Simulation summary

| Compound | System | Theory | Remark | Binding energy E_b of the ruthenium 3d5/2 level with respect to the Fermi energy after calibration to one experimental line [eV] | Ru 3d5/2 core-level shift with respect to the substrate line [eV] | Ru 3d5/2 core-level shift excluding final-state screening, relative to the same line of the substrate [eV] | Screening component of the substrate-referenced ruthenium 3d5/2 binding-energy shift [eV] |
|---|---|---|---|---|---|---|---|
| uncovered (0001) face of ruthenium | surface Ru atom (bonded to 9 Ru, and to Ta of the adsorbate; level with the adsorbate-free surface's top heavy atom) beside intact adsorbed Ta(NMe2)5, surface coverage 0.99 nm⁻² | r2SCAN ΔSCF on r2SCAN+rVV10 geometries | its lab check passed, but had no case like this; at best metastable, as a reacted form is lower | 279.47 | -0.52 | -0.51 | -0.01 |